First-principles data

Q: What does LAK ΔSCF on r²SCAN geometries give for a hydroxyl's O at an O vacancy holding two H (charge +2) in InGaZnO4 (amorphous, low density, 4.75 g/cm³) (remark: a learned potential made the glass; without the cell's charged background, about 0.2 eV higher per unit of positive charge; some sites include a lasting rearrangement of the glass)?
A: The site-averaged O 1s CLS (8 sites, site BE minus mean O BE in the defect-free film) is 2.20 eV, the O 1s core-level binding energy shift relative to the O average in the defect-free film (minimum over 8 sites) is 1.80 eV and the maximum ΔE_B(O 1s) over 8 sites, referenced to the mean for O in the defect-free film is 2.62 eV.